| Formula | System | Method | Remark | Result |
|---|---|---|---|---|
| polar orthorhombic (Pca21) HfO2 with Sr on 3.12% of the cation sites and compensating vacancies on 1.56% of the O sites | (111) film at +3% biaxial strain, one quasi-random Hf31SrO63 cell, uniform polarization reversal with oxygen crossing the cation planes, through Pbcm | HSE06 on r2SCAN+rVV10 geometries | - | theoretical E_gap (at the transition state) 5.0 eV |
| perovskite-structured SrHfO3 | (001) film at -1% biaxial strain, space group P21/m | DD-PBE0 on r2SCAN+rVV10 geometries | not checked against measurements | theoretical E_gap 6.4 eV |
| wurtzite AlN with Cr on 25% of the cation sites | stress-free, one quasi-random Al36Cr12N48 cell, lowest unconstrained path found for polarization reversal in 48 formula units | HSE06 on r2SCAN+rVV10 geometries | a structure has almost no gap, so the k-mesh may be too coarse; an electronic state is unsure | theoretical E_gap (at the transition state) 1.2 eV |
| cubic zincblende Al0.67Sc0.33N having O on 6.25% of its anion sites and compensating vacancies on 2.08% of its cation sites | stress-free, one quasi-random Al31Sc16N45O3 cell | HSE06 on r2SCAN+rVV10 geometries | this method missed its lab check | theoretical E_gap (counting any defect levels) 3.1 eV |
| wurtzite AlN with Zn on 25% of the cation sites and Hf on 25% of the cation sites | stress-free, one quasi-random Al24Zn12Hf12N48 cell | DFT-r2SCAN | the same calculation in HSE06 missed its lab check | theoretical E_gap (counting any defect levels) 2.2 eV |
| polar orthorhombic (Pca21) ZrO2 with Si on 6.25% of the cation sites | (001) film at -3% biaxial strain, one quasi-random Zr30Si2O64 cell, uniform polarization reversal with oxygen crossing the cation planes, through Pbcm | HSE06 on r2SCAN+rVV10 geometries | - | theoretical E_gap (at the transition state) 5.2 eV |
| wurtzite AlN doped with Hf (6.25% of cation sites), charge-compensated by cation vacancies (2.08% of cation sites) | (0001) film at -2% biaxial strain, one quasi-random Al44Hf3N48 cell | HSE06 on r2SCAN+rVV10 geometries | this method missed its lab check | theoretical E_gap (counting any defect levels) 4.0 eV |
| Mg-Ti co-doped wurtzite Al0.67Sc0.33N with 8.33% Mg and 8.33% Ti on the cation sites | stress-free, one quasi-random Al24Sc16Ti4Mg4N48 cell | HSE06 on r2SCAN+rVV10 geometries | this method missed its lab check | theoretical E_gap (counting any defect levels) 3.1 eV |
| antipolar orthorhombic (Pbca) ZrO2 doped with 6.25 cat.% Ce | clamped to the polar phase's (111) plane at -1% biaxial strain, in its own lowest orientation, one quasi-random Zr30Ce2O64 cell | HSE06 on r2SCAN+rVV10 geometries | not checked against measurements | theoretical E_gap (counting any defect levels) 4.2 eV |
| polar orthorhombic (Pca21) Hf0.5Zr0.5O2 with Ga on 6.25% of the cation sites and compensating vacancies on 1.56% of the O sites | clamped to the polar phase's (111) plane at +1% biaxial strain, in its own lowest orientation, one quasi-random Hf15Zr15Ga2O63 cell | HSE06 on r2SCAN+rVV10 geometries | not checked against measurements | theoretical E_gap (counting any defect levels) 5.1 eV |
| O-deficient, La-doped monoclinic HfO2 (P21/c), 6.25% of cation sites holding La and 1.56% of O sites empty for charge neutrality | clamped to the polar phase's (001) plane at -1% biaxial strain, in its own lowest orientation, one quasi-random Hf30La2O63 cell | HSE06 on r2SCAN+rVV10 geometries | not checked against measurements | theoretical E_gap (counting any defect levels) 5.2 eV |
| wurtzite-type GaN with erbium substituted on 16.7% of the cation sites | stress-free, one quasi-random Ga40Er8N48 cell | HSE06 on r2SCAN+rVV10 geometries | this method missed its lab check; 4f levels left out | theoretical E_gap (counting any defect levels) 3.2 eV |
| La–Ti co-doped polar o-phase HfO2 (Pca2_1) with La on 12.5% and Ti on 6.25% of cation sites, compensated by vacancies on 3.12% of O sites | stress-free, one quasi-random Hf26La4Ti2O62 cell | HSE06 on r2SCAN+rVV10 geometries | not checked against measurements; the polar phase is strongly distorted | theoretical E_gap (counting any defect levels) 4.6 eV |
| polar Pca2₁ phase of Hf0.5Zr0.5O2 with 6.25 cat.% Sc and compensating vacancies on 1.56% of O sites | (001) film at +2% biaxial strain, one quasi-random Hf15Zr15Sc2O63 cell, uniform polarization reversal through the tetragonal structure | HSE06 on r2SCAN+rVV10 geometries | the tetragonal structure is distorted | theoretical E_gap (at the transition state) 5.7 eV |
| anatase TiO2:In,Ta (4 In and 4 Ta at Ti sites, 8-formula-unit cell) | lowest arrangement found, stress-free, space group P2/c | DFT (LDA) | not checked against measurements | theoretical E_gap 3.7 eV |
| polar Pca2₁ phase of HfO2 with 18.8 cat.% In and compensating vacancies on 4.69% of O sites | stress-free, one quasi-random Hf26In6O61 cell | HSE06 on r2SCAN+rVV10 geometries | not checked against measurements | theoretical E_gap (counting any defect levels) 4.5 eV |
| lutetium-doped GaN, hexagonal BN-like polymorph with planarity enforced, 8.33% cation-site doping | clamped to the wurtzite phase's (0001) plane at +1% biaxial strain, one quasi-random Ga44Lu4N48 cell | DFT (LDA) | the same calculation in HSE06 missed its lab check | theoretical E_gap (counting any defect levels) 1.9 eV |
| polar Pca2₁ phase of ZrO2 with 6.25 cat.% Er and compensating vacancies on 1.56% of O sites | stress-free, one quasi-random Zr30Er2O63 cell | HSE06 on r2SCAN+rVV10 geometries | not checked against measurements; 4f levels left out | theoretical E_gap (counting any defect levels) 4.8 eV |
| Pb:HfO2 in the antipolar Pbca phase, 9.38 cation% Pb, with compensating V_O on 4.69% of O sites | stress-free, one quasi-random Hf29Pb3O61 cell | HSE06 on r2SCAN+rVV10 geometries | not checked against measurements | theoretical E_gap (counting any defect levels) 3.8 eV |
| a bilayer of H-WSTe (Te-W-S from the bottom) on MoSe2 in AbA CbC stacking | sites lettered from the bottom, anions in capitals, strained to a common lattice | HSE06 on r2SCAN+rVV10 geometries | not checked against measurements | theoretical E_gap 0.9 eV |
| P21/c monoclinic Hf0.5Zr0.5O2 with cation-site Y (6.25%) and anion-site F (3.12%) | stress-free, one quasi-random Hf15Zr15Y2O62F2 cell | HSE06 on r2SCAN+rVV10 geometries | not checked against measurements | theoretical E_gap (counting any defect levels) 5.5 eV |
| polar orthorhombic (Pca21) Hf0.5Zr0.5O2 with V on 6.25% of the cation sites and N on 3.12% of the anion sites | stress-free, one quasi-random Hf15Zr15V2O62N2 cell | DFT-r2SCAN | not checked against measurements | theoretical E_gap (counting any defect levels) 2.4 eV |
| Mo-doped polar orthorhombic (Pca2_1) HfO2 with Mo on 6.25% of the cation sites and compensating vacancies on 3.12% of the cation sites | stress-free, one quasi-random Hf29Mo2O64 cell, uniform polarization reversal with oxygen crossing the cation planes, through Pbcm | HSE06 on r2SCAN+rVV10 geometries | - | theoretical E_gap (at the transition state) 3.0 eV |
| a 5-layer stack of WS2 in AbA BcB AbA CaC AbA stacking | sites lettered from the bottom, anions in capitals | rev-vdW-DF2 with spin-orbit coupling | not checked against measurements | theoretical E_gap 0.9 eV |
| (Sb, N) co-doped rutile TiO2 with 2 Sb replacing Ti and 2 N replacing O in 8 formula units | lowest arrangement found, stress-free, space group Imm2 | DD-PBE0 on r2SCAN+rVV10 geometries | not checked against measurements | theoretical E_gap 2.4 eV |
| polar Pca2₁ phase of HfO2 with 3.12 cat.% Ni and compensating vacancies on 1.56% of O sites | stress-free, one quasi-random Hf31NiO63 cell | DFT-HSE06 | not checked against measurements | theoretical E_gap (counting any defect levels) 4.6 eV |
| Hf0.5Zr0.5O2 (polar orthorhombic, No. 29) doped with Ga and Ta on 6.25% and 6.25% of the cation sites respectively | stress-free, one quasi-random Hf14Zr14Ga2Ta2O64 cell | DFT (LDA) | not checked against measurements | theoretical E_gap (counting any defect levels) 3.7 eV |
| Ti-site-substituted SrTiO3 in the perovskite structure (2 Zr per 8 f.u.) | one quasi-random cell, stress-free, space group Cc | DFT-PBEsol | not checked against measurements | theoretical E_gap 2.3 eV |
| wurtzite Al0.75Sc0.25N with Be on 4.17% of the cation sites and O on 4.17% of the anion sites | stress-free, one quasi-random Al34Sc12Be2N46O2 cell | DFT-r2SCAN | the same calculation in HSE06 missed its lab check | theoretical E_gap (counting any defect levels) 3.9 eV |
| wurtzite Al0.67Sc0.33N with Zn on 8.33% of the cation sites and Ti on 8.33% of the cation sites | stress-free, one quasi-random Al24Sc16Ti4Zn4N48 cell | DFT-HSE06 | this method missed its lab check | theoretical E_gap (counting any defect levels) 3.0 eV |
| 180°-twisted ZrSe2 bilayer with AbC AcB stacking | under a vertical pressure of 4 GPa, sites lettered from the bottom, anions in capitals | rev-vdW-DF2 with spin-orbit coupling | not checked against measurements | theoretical E_gap 0.2 eV |
| (Zn + Sb)-doped rutile TiO2 (8-f.u. cell, Ti sites substituted with 1 Zn and 2 Sb) | lowest arrangement found, stress-free, space group Imm2 | r2SCAN+rVV10 | not checked against measurements | theoretical E_gap 2.4 eV |